{"compound": "TaTiN2", "space_group": "P4/mmm", "system": "(001)-plane biaxial strain: +2.4%", "method": "DFT (LDA)", "lattice constant a [Å]": 3.101, "unit-cell parameter c [Å]": 4.237, "calculated density [g/cm^3]": 10.47, "⟨dNN⟩ [Å]": 2.118, "shortest N nearest-neighbour distance [Å]": 2.118, "longest N bond length in the first coordination shell [Å]": 2.193}
{"compound": "GaN", "space_group": "P63/mmc", "system": "at 3 GPa", "expt.": "GaN (wurtzite, P63mc) at ambient pressure: density = 6.15 g/cm³ (300 K)", "method": "r²SCAN+rVV10", "lattice constant a [Å]": 3.172, "unit-cell parameter c [Å]": 6.436, "calculated density [g/cm^3]": 4.957, "⟨dNN⟩ [Å]": 1.832, "⟨d⟩ from the Ga site to its 3 NNs [Å]": 1.832}
{"compound": "Fe7Ni", "space_group": "Im-3m", "method": "DFT-PBE", "lattice constant a [Å]": 5.719, "calculated density [g/cm^3]": 7.983, "⟨dNN⟩ [Å]": 2.476, "shortest Fe nearest-neighbour distance [Å]": 2.476, "longest Fe bond length in the first coordination shell [Å]": 2.476}
{"compound": "Cd2ZnS3", "space_group": "C2", "system": "(001)-plane biaxial strain: +2%", "method": "DFT-PBEsol", "lattice constant a [Å]": 12.94, "unit-cell parameter b [Å]": 5.762, "unit-cell parameter c [Å]": 7.912, "calculated density [g/cm^3]": 4.649, "⟨dNN⟩ [Å]": 2.405, "shortest S nearest-neighbour distance [Å]": 2.342}
{"compound": "SrCeCuO4", "space_group": "I4mm", "system": "at 10 GPa", "method": "DFT-PBE", "lattice constant a [Å]": 3.688, "unit-cell parameter c [Å]": 12.75, "calculated density [g/cm^3]": 6.801, "⟨dNN⟩ [Å]": 2.057, "shortest O nearest-neighbour distance [Å]": 1.852, "longest O bond length in the first coordination shell [Å]": 2.349}
{"compound": "Ba4AuMnO6", "space_group": "Cmcm", "method": "PBE+U", "lattice constant a [Å]": 13.11, "unit-cell parameter b [Å]": 5.891, "unit-cell parameter c [Å]": 11.76}
{"compound": "PtPbCSn", "space_group": "P3m1", "system": "at 12 GPa", "method": "DFT-PBE", "lattice constant a [Å]": 3.426, "unit-cell parameter c [Å]": 14.85, "calculated density [g/cm^3]": 11.73, "⟨dNN⟩ [Å]": 2.311, "average first-shell bond length around the Pb site [Å]": 2.236}
{"compound": "Zn2Ta2O7", "space_group": "C2/m", "method": "DFT-PBE", "remark": "doubtful", "lattice constant a [Å]": 6.788}
{"compound": "Y4Fe9Ge5", "space_group": "R3m", "method": "DFT-PBE", "lattice constant a [Å]": 5.220, "unit-cell parameter c [Å]": 35.72}
{"compound": "FePtPdNi", "space_group": "Pmmm", "system": "(010)-plane biaxial strain: -2.4%", "method": "DFT-PBE", "lattice constant a [Å]": 3.588, "unit-cell parameter b [Å]": 3.951, "unit-cell parameter c [Å]": 3.775, "calculated density [g/cm^3]": 12.91, "⟨dNN⟩ [Å]": 2.604, "shortest Pd nearest-neighbour distance [Å]": 2.604}
{"compound": "Hf2ZrS6", "space_group": "C2/m", "method": "PBE+D3(BJ)", "lattice constant a [Å]": 13.10, "unit-cell parameter b [Å]": 3.616, "unit-cell parameter c [Å]": 8.504, "calculated density [g/cm^3]": 5.445, "⟨dNN⟩ [Å]": 2.541, "cell angle beta (conventional cell) [degrees]": 104.0}
{"compound": "Ti2Ag", "space_group": "I4/mmm", "system": "uniaxial strain ε = -1.5% along [110]", "expt.": "unstrained Ti2Ag (MoSi2 type (C11b), I4/mmm): a = 2.95 Å", "method": "DFT (LDA)", "lattice constant a [Å]": 2.836, "unit-cell parameter c [Å]": 11.91, "calculated density [g/cm^3]": 7.058, "⟨dNN⟩ [Å]": 2.763, "shortest Ti nearest-neighbour distance [Å]": 2.726, "longest Ti bond length in the first coordination shell [Å]": 2.877}